First-principles data

According to r2SCAN+rVV10, La1 Mg1 Sb3 [Pbcm] has a main component V_zz of the EFG tensor at La of -5.65 ×10²¹ V/m², an asymmetry parameter of the electric field gradient at La of 0.14, a La quadrupolar coupling magnitude of 28.1 MHz, a highest nuclear quadrupole resonance frequency of lanthanum of 6.01 MHz, a main component V_zz of the EFG tensor at Mg of -0.37 ×10²¹ V/m² and an asymmetry parameter of the electric field gradient at Mg of 0.84.
At the r2SCAN+rVV10 level, C9H8N2S5 [P-1] shows a n(C 2p) per atom summed over filled states of 2.7, an occupied C 2p band center relative to the valence band maximum of -5.54 eV, a n(H 1s) per atom summed over filled states of 0.7, an occupied H 1s band center relative to the valence band maximum of -5.91 eV, a n(N 2p) per atom summed over filled states of 3.5 and an occupied N 2p band center relative to the valence band maximum of -3.57 eV.
According to r2SCAN, Cs1 F3 Rb2 [Immm] has an E_form of -2.86 eV/atom.
According to r2SCAN, Ag1 Mg6 Pd10 [P-31m] has a partial DOS of Pd 4d states at E_F per eV and Pd atom of 0.16 and a partial DOS of Ag 4d states at E_F per eV and Ag atom of 0.027.